Computed values

formula & case & method & remark & O K-edge onset energy (σ = 0.25 Mb) [eV] & O K-edge XAS centroid (528–548 eV) [eV] & O K-edge XAS peak position (1st of 5 peaks) [eV] & position of the 2nd of 5 oxygen K-edge absorption peaks [eV] & O K-edge photoabsorption peak location (no. 3 of 5) [eV] & O K-edge XAS peak position (4th of 5 peaks) [eV] \\
\hline
In-Zn-O in the amorphous phase (In:Zn at. ratio 2:1) & O atom (neighbours Zn at 2.07 Å (which has 4 O), Zn at 2.07 Å (4 O), In at 2.10 Å (5 O), In at 2.11 Å (6 O)), pristine structure from quench run 2, 1 eV line broadening, absolute energy scale set by the measured peak of ZnO & LAK with a full core hole on r²SCAN geometries & such values missed their lab check; a learned potential made the glass & 531.17 & 538.68 & 533.0 & 534.8 & 537.1 & 539.0 \\